Computed values

formula  symmetry  functional  calculated band gap [eV]
LiHfRhPb  F4̄3m  BLYP  0.79